{"formula": "Ag2HgSiTeSe3", "sg": "Cm", "xc": "a search for surface states (r2SCAN+rVV10)", "remark": "may differ on a face or cut of like energy; a learned potential puts a cut that couldn't be used 0.08 J/m² lower; a narrow gap among heavy atoms, without spin-orbit coupling", "theoretical extent of unoccupied surface states into the band gap [eV]": 0.00, "theoretical intrusion of filled surface bands into the bulk gap [eV]": 0.00, "theoretical total extent of surface states into the band gap [eV]": 0.00}
{"formula": "scheelite SrWO4", "sg": "I41/a", "xc": "a search for surface states (r2SCAN)", "theoretical extent of unoccupied surface states into the band gap [eV]": 0.01, "theoretical intrusion of filled surface bands into the bulk gap [eV]": 0.05, "theoretical total extent of surface states into the band gap [eV]": 0.06}
{"formula": "zircon-type ScAsO4", "xc": "a search for surface states (r2SCAN)", "theoretical extent of unoccupied surface states into the band gap [eV]": 0.08, "theoretical intrusion of filled surface bands into the bulk gap [eV]": 0.36, "theoretical total extent of surface states into the band gap [eV]": 0.44}
{"formula": "Cu2GaAlSe4", "sg": "I-4, tetragonal", "xc": "a search for surface states (r2SCAN)", "remark": "may differ on a face or cut of like energy", "theoretical extent of unoccupied surface states into the band gap [eV]": 0.00, "theoretical intrusion of filled surface bands into the bulk gap [eV]": 0.00, "theoretical total extent of surface states into the band gap [eV]": 0.00}
{"formula": "Ag2Al2Te3Se", "sg": "C2", "xc": "a search for surface states (r2SCAN+rVV10)", "remark": "may differ on a face or cut of like energy", "theoretical extent of unoccupied surface states into the band gap [eV]": 0.00, "theoretical intrusion of filled surface bands into the bulk gap [eV]": 0.00, "theoretical total extent of surface states into the band gap [eV]": 0.00}
{"formula": "Zn3WN4", "sg": "Pmn21, orthorhombic", "xc": "a search for surface states (r2SCAN)", "remark": "may differ on a face or cut of like energy", "theoretical extent of unoccupied surface states into the band gap [eV]": 0.00, "theoretical intrusion of filled surface bands into the bulk gap [eV]": 0.17, "theoretical total extent of surface states into the band gap [eV]": 0.17}
{"formula": "In3GaO6", "sg": "R-3, rhombohedral", "xc": "a search for surface states (r2SCAN)", "remark": "may differ on a face or cut of like energy", "theoretical extent of unoccupied surface states into the band gap [eV]": 0.17, "theoretical intrusion of filled surface bands into the bulk gap [eV]": 0.86, "theoretical total extent of surface states into the band gap [eV]": 1.03}
{"formula": "AgCuAl2Te4", "sg": "I-4, tetragonal", "xc": "a search for surface states (r2SCAN)", "remark": "may differ on a face or cut of like energy", "theoretical extent of unoccupied surface states into the band gap [eV]": 0.00, "theoretical intrusion of filled surface bands into the bulk gap [eV]": 0.00, "theoretical total extent of surface states into the band gap [eV]": 0.00}
{"formula": "chalcopyrite MgGeP2", "xc": "a search for surface states (r2SCAN+rVV10)", "remark": "may differ on a face or cut of like energy", "theoretical extent of unoccupied surface states into the band gap [eV]": 0.49, "theoretical intrusion of filled surface bands into the bulk gap [eV]": 0.00, "theoretical total extent of surface states into the band gap [eV]": 0.49}
{"formula": "wurtzstannite Cu2CdGeS4", "xc": "a search for surface states (r2SCAN)", "theoretical extent of unoccupied surface states into the band gap [eV]": 0.00, "theoretical intrusion of filled surface bands into the bulk gap [eV]": 0.00, "theoretical total extent of surface states into the band gap [eV]": 0.00}
{"formula": "Pb6GeO8", "sg": "F-43m, cubic", "xc": "a search for surface states (r2SCAN)", "theoretical extent of unoccupied surface states into the band gap [eV]": 0.00, "theoretical intrusion of filled surface bands into the bulk gap [eV]": 0.14, "theoretical total extent of surface states into the band gap [eV]": 0.14}
{"formula": "MgGa2SiN4", "sg": "I-42m, tetragonal", "xc": "a search for surface states (r2SCAN+rVV10)", "remark": "may differ on a face or cut of like energy", "theoretical extent of unoccupied surface states into the band gap [eV]": 0.35, "theoretical intrusion of filled surface bands into the bulk gap [eV]": 0.45, "theoretical total extent of surface states into the band gap [eV]": 0.80}
{"formula": "In3AlO6", "sg": "R-3, rhombohedral", "xc": "a search for surface states (r2SCAN)", "remark": "may differ on a face or cut of like energy", "theoretical extent of unoccupied surface states into the band gap [eV]": 0.38, "theoretical intrusion of filled surface bands into the bulk gap [eV]": 0.90, "theoretical total extent of surface states into the band gap [eV]": 1.29}
{"formula": "BaY2O4", "sg": "Pnma, orthorhombic", "xc": "a search for surface states (r2SCAN)", "remark": "may differ on a face or cut of like energy", "theoretical extent of unoccupied surface states into the band gap [eV]": 0.35, "theoretical intrusion of filled surface bands into the bulk gap [eV]": 0.20, "theoretical total extent of surface states into the band gap [eV]": 0.55}
{"formula": "Cd5TeS4", "sg": "I-4m2, tetragonal", "xc": "a search for surface states (r2SCAN)", "remark": "may differ on a face or cut of like energy", "theoretical extent of unoccupied surface states into the band gap [eV]": 0.00, "theoretical intrusion of filled surface bands into the bulk gap [eV]": 0.16, "theoretical total extent of surface states into the band gap [eV]": 0.16}
{"formula": "Ga2SnTe", "sg": "I-42d", "xc": "a search for surface states (r2SCAN+rVV10)", "remark": "may differ on a face or cut of like energy; a narrow gap among heavy atoms, without spin-orbit coupling", "theoretical extent of unoccupied surface states into the band gap [eV]": 0.00, "theoretical intrusion of filled surface bands into the bulk gap [eV]": 0.00, "theoretical total extent of surface states into the band gap [eV]": 0.00}
{"formula": "MgCd2ZnO4", "sg": "Imma", "xc": "a search for surface states (r2SCAN+rVV10)", "remark": "may differ on a face or cut of like energy", "theoretical extent of unoccupied surface states into the band gap [eV]": 0.03, "theoretical intrusion of filled surface bands into the bulk gap [eV]": 0.04, "theoretical total extent of surface states into the band gap [eV]": 0.07}
{"formula": "BiIrS", "sg": "P213, cubic", "xc": "a search for surface states (r2SCAN)", "remark": "may differ on a face or cut of like energy; a narrow gap among heavy atoms, without spin-orbit coupling", "theoretical extent of unoccupied surface states into the band gap [eV]": 0.32, "theoretical intrusion of filled surface bands into the bulk gap [eV]": 0.27, "theoretical total extent of surface states into the band gap [eV]": 0.59}
{"formula": "ScGaO3", "sg": "P63cm, hexagonal", "xc": "a search for surface states (r2SCAN)", "theoretical extent of unoccupied surface states into the band gap [eV]": 0.10, "theoretical intrusion of filled surface bands into the bulk gap [eV]": 0.18, "theoretical total extent of surface states into the band gap [eV]": 0.28}
{"formula": "CdSbP", "sg": "C2, monoclinic", "xc": "a search for surface states (r2SCAN+rVV10)", "remark": "may differ on a face or cut of like energy", "theoretical extent of unoccupied surface states into the band gap [eV]": 0.00, "theoretical intrusion of filled surface bands into the bulk gap [eV]": 0.00, "theoretical total extent of surface states into the band gap [eV]": 0.00}
{"formula": "diopside (CaMgSi2O6)", "sg": "C2/c, monoclinic", "xc": "a search for surface states (r2SCAN)", "remark": "may differ on a face or cut of like energy", "theoretical extent of unoccupied surface states into the band gap [eV]": 0.38, "theoretical intrusion of filled surface bands into the bulk gap [eV]": 0.43, "theoretical total extent of surface states into the band gap [eV]": 0.81}
{"formula": "Zn5In2Te8", "sg": "I-4m2", "xc": "a search for surface states (r2SCAN+rVV10)", "remark": "may differ on a face or cut of like energy", "theoretical extent of unoccupied surface states into the band gap [eV]": 0.00, "theoretical intrusion of filled surface bands into the bulk gap [eV]": 0.00, "theoretical total extent of surface states into the band gap [eV]": 0.00}
{"formula": "Cu2CdSiTe2S2", "sg": "C2, monoclinic", "xc": "a search for surface states (r2SCAN)", "theoretical extent of unoccupied surface states into the band gap [eV]": 0.00, "theoretical intrusion of filled surface bands into the bulk gap [eV]": 0.00, "theoretical total extent of surface states into the band gap [eV]": 0.00}
{"formula": "Nd2ZnPtO6", "sg": "P21/c", "xc": "a search for surface states (r2SCAN)", "remark": "may differ on a face or cut of like energy; 4f levels left out", "theoretical extent of unoccupied surface states into the band gap [eV]": 0.12, "theoretical intrusion of filled surface bands into the bulk gap [eV]": 0.15, "theoretical total extent of surface states into the band gap [eV]": 0.27}